AlCo2Zr in No. 221 | rev-vdW-DF2 | near-Fermi-level density of states (DOS, window half-width ≈ 0.4 eV) 0.745 states/eV per atom | spin polarisation in the vicinity of the Fermi level 9.10 % | maximum local spin moment 0.587 μ_B
AgMg2Ca3 in No. 12 | LDA | near-Fermi-level density of states (DOS, window half-width ≈ 0.4 eV) 0.762 states/eV per atom